a-InGaZnO (In:Ga:Zn = 1:4:1), O atom (bonded to 2 In and 1 Ga; 3.50 Å from the defect) at an O vacancy (charge +2; the missing O was bonded to 2 Ga and 1 Zn; nearest metals Zn at 2.0 Å, Ga at 2.3 Å, Ga at 2.6 Å, In at 3.0 Å and Ga at 3.7 Å)
functional: r²SCAN
remark: such values missed their lab check; a learned potential made the glass; includes a lasting rearrangement of the glass
¹⁷O quadrupole coupling C_Q (eQV_zz/h): 6.12 MHz
quadrupolar asymmetry parameter ηQ: 0.16

reaction TiCpCl3* → TiCl3* + (Cp)* on Al-terminated γ-TiAl(110) precovered with 7.3 Cl per nm², 1.37 nm² cell
functional: harmonic transition-state theory on r2SCAN+rVV10//rev-vdW-DF2
remark: the same calculation in rev-vdW-DF2 missed its lab check on clean surfaces' barriers; the surface itself rearranges; the energy of spin polarization is rev-vdW-DF2's; the program warned about an electronic state; counts from the reactant's rearranged layer; the search may have missed a lower arrangement of the layer; may include a further rebuilding of the surface; the layer is metastable; a lower path may have been missed; only an estimate, as no saddle converged; the slab's lower magnetic state isn't used; may be too fast, as any rise to the separated fragments isn't counted
log10 γ (reaction probability per gas-phase collision with the surface, no blocking by the layer, 300 °C): -17.1

α-cristobalite SiO2(101) with 4.9 single silanols per nm², band of the bend of CH bonded to two C and Hf (the 7th highest in wavenumber of 7 such; 2 modes per cell) at the reacting site after the step O-H* + Hf(MeCp)2Me(OMe) → O-Hf(MeCp)Me(OMe)* + MeCpH, 1.6 nm² cell
functional: GGA-PBEsol
remark: such values missed their lab check in r2SCAN+rVV10; the product may have lower forms
intensity-weighted ⟨ν̃_harm⟩: 796 cm⁻¹

silicon carbide [#186], Cl_C at the Si-core 30° Shockley partial in the basal plane, 4H polytype, Burgers vector 1/3⟨1-100⟩, line along ⟨11-20⟩, glide plane (0001), core structure: glide set, with its core atoms paired along the line, one defect per 12.3 Å of line
functional: r²SCAN
remark: not checked against measurements
bulk defect level (0/-1) above Ev: 2.45 eV

HZO [#7], magnesium-tantalum pair (Mg(Hf)–Ta(Hf)), polar orthorhombic phase, Hf and Zr in alternate (001) planes, charge -2, spin 1/2, about C1 symmetry, nucleus: O with 1 Ta at 2.01 Å and 2 Zr at 2.07 to 2.15 Å, 2.01 Å from the atom with the most spin
functional: PBEsol on HSE06 geometries
a_iso(¹⁷O): 2.45 MHz
A_dip(¹⁷O) (A∥ = A_iso + 2A_dip): -2.02 MHz
Voronoi spin population of the atom: 0.021 electrons

hafnium oxide [#29], interstitial oxygen, net spin 0 μB at charge +2 and 1 μB at charge +1, in a metastable form at charge +2
functional: DD-r2SCAN
remark: one charge is never the lowest (negative U)
mass-weighted lattice relaxation ΔQ between the +2 and +1 charge states: 6.06 amu^½ Å
largest atomic displacement between the +2 and +1 charge states: 0.67 Å

OH-terminated m-ZrO₂(-111) (4.5 bridging OH nm⁻²), N atom (in C3H9NOZr; bonded to 2 C and Zr) of the adsorbed product of the step (O)2Zr(NEtMe)2* + H2O → (O)2Zr(NEtMe)(OH)* + HNEtMe (earlier: Zr(NEtMe)4 binds at O-H and loses NEtMe as HNEtMe, then the grafted group loses NEtMe as HNEtMe to another O-H), coverage 0.75 per nm²
functional: HSE06 ΔSCF on r2SCAN+rVV10 geometries
remark: its lab check passed, but had no case like this; the product may have lower forms
N 1s BE (vs. E_vac of the adsorbate-free surface, one-point calibration to experiment): 402.22 eV

ruthenium [#225], in biaxial tension in (110), equal strains in the plane, free along its normal
functional: r²SCAN
remark: past the first instability in r2SCAN
d(Ru–Ru) of the most stretched bond at a biaxial strain of 15%: 3.078 Å
d(Ru–Ru) of the most stretched bond at a biaxial strain of 16%: 3.104 Å